Calculated properties

compound & case & method & remark & transition-state energy referenced to the vapour-phase reactant [eV] \\
\hline
Ru(PF3)5(a) → Ru(PF3)4(a) + PF3(a) on oxygen-precovered ruthenium (0001) at 5.0 O nm⁻² & 1.59 nm² surface supercell & RPBE//rev-vdW-DF2 & the barrier may be too high, as the path starts above the reactants' lowest state; further bonds break past the saddle & 3.67 \\